Calculated properties

PET-OMat-S (machine-learned potential) gives tetragonal Al3HfNi4 (P4/mmm, No. 123) a lowest optical phonon at the zone centre (negative if imaginary) of 99.40 cm⁻¹.
GGA-PBEsol gives trigonal AuNi2PtSi2 (P3m1, No. 156) a density of states within about 0.2 eV of the Fermi level of 0.376 states/eV per atom, a shear modulus (Hill average) of 28.66 GPa, a Young's modulus (Hill average) of 81.27 GPa, an elastic constant C11 of 253.6 GPa, an elastic constant C12 of 164.6 GPa and an elastic constant C13 of 130.1 GPa.
GGA-PBEsol predicts that LaNi2P2 (I4/mmm) (+2% biaxial strain in the (001) plane, other dimensions held) has a density of states within about 0.2 eV of the Fermi level of 0.391 states/eV per atom, a Drude plasma energy (mean over directions) of 4.066 eV, a Drude plasma energy (in the basal plane) of 3.884 eV, a Drude plasma energy (along c) of 4.409 eV, a resistivity times mean free path, ρλ (mean over directions) of 15.04 10⁻¹⁶ Ω m² and a resistivity times mean free path, ρλ (in the basal plane) of 16.61 10⁻¹⁶ Ω m².
GGA-PBEsol gives MgMoN2 (P63/mmc) (+6.75% shear strain between [0001] and [11-20]) an energy relative to the unstrained cell of 24.36 meV/atom and a shear stress of 12.00 GPa.
GGA-PBEsol predicts that tetragonal CoIr2Ta (I-4m2, No. 119) has a bulk modulus of 319 GPa.
MACE-MPA-0 (machine-learned potential) gives SnPb3O4 (I4mm) (remark: without LO-TO splitting) a highest zone-center phonon of 441 cm⁻¹.
MACE-MPA-0 (machine-learned potential) predicts that trigonal InLu2Mg2Y (P3m1, No. 156) has a formation energy of -0.23 eV per atom.
r²SCAN gives monoclinic C2Si3 (C2/m, No. 12) a calculated band gap of 0.00 eV.
HSE gives orthorhombic Al3As5B2 (Imm2, No. 44) a calculated smallest direct gap of 1.492 eV and a hole mass (harmonic mean over directions) of 0.237 m_e.
SOGGA11 predicts that GaAlBAs3 (P3m1) (-1.5% biaxial strain in the (0001) plane) (remark: doubtful: the gap is so narrow that the bands may be crossed or inverted) has a calculated band gap of 0.10 eV.
HSE predicts that hexagonal AsC2Hf4S (P-6m2, No. 187) (on the lattice of Hf4AuC2S) has a calculated band gap of 0.00 eV.
r²SCAN predicts that tetragonal Al3Fe4 (I4/mmm, No. 139) (+3% uniaxial strain along [001]) has a lowest optical phonon at the zone centre (negative if imaginary) of 129.0 cm⁻¹.
r2SCAN+D3(BJ) predicts that monoclinic HfSSe5Zr2 (Cm, No. 8) has a hole mass (harmonic mean over directions) of 0.583 m_e, a highest zone-centre vibration of the computed cell of 296.4 cm⁻¹ and an energy of mixing from HfZr2Se6 and HfZr2S6 in the P-31m structure of 1.098 meV/atom.
r2SCAN+rVV10 gives tetragonal CoRuSc2 (P4/mmm, No. 123) a density of states within about 0.2 eV of the Fermi level of 0.433 states/eV per atom and a mean Fermi velocity of 5.727 10⁵ m/s.
GGA-PBEsol gives WC-type NW (+1.5% shear strain between [0001] and [1-100]) a calculated band gap of 0.00 eV.
HSE predicts that hexagonal ScSe (P63/mmc, No. 194) has a density of states within about 0.2 eV of the Fermi level of 0.407 states/eV per atom and a mean Fermi velocity of 5.694 10⁵ m/s.